r²SCAN on r²SCAN+rVV10 geometries predicts that a Pca2_1 HfO₂ (001) slab in vacuum (6 cation layers) (polar c axis, +1.5% in-plane biaxial strain, 1 OH⁻ on the P+ face and 1 H⁺ on the P− face per 27 Å²) (remark: not checked against measurements; rough, as the bare film leaves this phase) has an E_ads per charge pair put on the faces of the bare film by taking up H₂O (negative if favourable) of -0.832 eV. r²SCAN+rVV10 gives a free-standing (111) film of 5 cation layers cut from polar orthorhombic (Pca21) Hf0.5Zr0.5O2 (polar axis c, Hf and Zr in alternate planes, with 2 H2O taken up on each face per 45 Å² cell) (remark: this method missed its lab check; includes the effect of the field from its faces' net charge) an average adsorption energy E_ads per H₂O molecule, referenced to the clean slab (negative if favourable) of -1.525 eV. HSE06 on r²SCAN+rVV10 geometries predicts that a Pca2_1 ZrO₂ (011) slab in vacuum (8 cation layers) (polar c axis, +1.5% in-plane biaxial strain, 1 OH⁻ on the P+ face and 1 H⁺ on the P− face per 39 Å²) (remark: not checked against measurements; rough, as the bare film leaves this phase) has an E_ads per charge pair put on the faces of the bare film by taking up H₂O (negative if favourable) of -0.551 eV.